Simulation summary

[HSE] layered perovskite O₄Sr₂V, (100) face, d_slab = 7.6 Å (remark: doubtful): work function = 2.9 eV
[AM05] Ti3Nb2Al2 (R-3m), (0001) surface, 20.0 Å film: work function = 2.9 eV
[r²SCAN-L] RhZn₈ (No. 139), (100) face, d_slab = 8.2 Å: work function = 3.9 eV
[r²SCAN] Al₄FeLa (No. 51), (001) face, d_slab = 13.8 Å: work function = 3.0 eV
[HSE03] Co₂Fe₇ (No. 164), (101̄0) face, d_slab = 13.7 Å: work function = 4.2 eV
[r²SCAN] ScZrS (P4/nmm), (100) surface, 5.4 Å film: work function = 3.3 eV
[HSE] CuLa₂Sn₆ (No. 38), (010) face, d_slab = 4.5 Å: work function = 4.3 eV
[r²SCAN] Ca₂Pd₆Sn (No. 164), (0001) face, d_slab = 11.9 Å: work function = 4.5 eV
[r²SCAN] ordered In₀.₅Ga₀.₅S₀.₅Te₀.₅, Hg at the Ga position in a sheet, 1 out of 9 (remark: doubtful): work function = 5.8 eV
[r²SCAN] TiMo2Ga2 (P4/mbm), (100) surface, 16.7 Å film: work function = 4.3 eV
[r²SCAN] As₂Co₂Ni₃ (No. 72), (110) face, d_slab = 10.0 Å: work function = 4.6 eV
[r²SCAN+rVV10] AlCNbZr (No. 187), (112̄0) face, d_slab = 7.9 Å: work function = 3.3 eV
[HISS] Rh4Al (I4/m), (110) surface, 8.4 Å film: work function = 4.7 eV
[HSE] GeIr₂LaSi (No. 107), (100) face, d_slab = 8.3 Å: work function = 4.1 eV
[HSE] NbTa₄W (No. 123), (101) face, d_slab = 9.3 Å: work function = 3.8 eV
[GGA-PBEsol] HfSSe₉Sn₄, Cl at the Se position (site 2 of 9) in a sheet, 1 out of 18 (remark: doubtful): work function = 5.3 eV
[DFT-LDA] Cr₄W (No. 87), (110) face, d_slab = 13.7 Å: work function = 4.1 eV
[HSE] MnRh₂Ti (No. 123), (110) face, d_slab = 4.3 Å: work function = 4.4 eV
[HISS] Ga₅HfMg₂ (No. 139), (100) face, d_slab = 6.0 Å: work function = 4.1 eV
[TASK] AgCu (Cmmm), (001) surface, 12.4 Å film: work function = 3.6 eV
[GAM] MoReS₄ (No. 12), two-dimensional (2D) nanosheet, 1 monolayer: work function = 5.7 eV
[vdW-DF-cx] MoO₂Sc (No. 166), (112̄0) face, d_slab = 9.1 Å (remark: doubtful: a missing or small moment may come from starting with too little spin, or none): work function = 2.4 eV
[r²SCAN] GaIrV, slab cut parallel to the (101̄0) plane, with a thickness of about 12 Å, orientation given in the ordered crystal's own axes: work function = 4.7 eV
[HSE] Ag₄Ti (No. 87), (100) face, d_slab = 16.1 Å: work function = 4.3 eV
[WC] Zr3PtPd2Al3 (P-62m), (10-10) surface, 6.0 Å film: work function = 3.1 eV
[v2-sregTM] Mo₂Nb₂Si₁₀Ta (No. 69), (010) face, d_slab = 8.0 Å: work function = 4.4 eV
[r²SCAN+rVV10] GeNiZr (No. 62), (010) face, d_slab = 5.8 Å: work function = 4.4 eV
[GGA-PBEsol] Sc₂Se (No. 62), (100) face, d_slab = 10.8 Å: work function = 3.6 eV
[MS-B86bl] AuCaInMg, slab cut parallel to the (110) plane, ~12 Å thick, indexed on the ordered crystal's axes, outermost In replaced by Cd: work function = 3.7 eV
[HSE] Nb₂Rh (No. 140), (101) face, d_slab = 6.0 Å: work function = 4.2 eV
[HSE] Au₃Bi₂Mg₈ (No. 65), (010) face, d_slab = 21.9 Å: work function = 4.4 eV
[r²SCAN] Mo₂NbV₆, slab cut parallel to the (001) plane, ~9 Å thick, indexed on the ordered crystal's axes, outermost V replaced by Cr: work function = 4.0 eV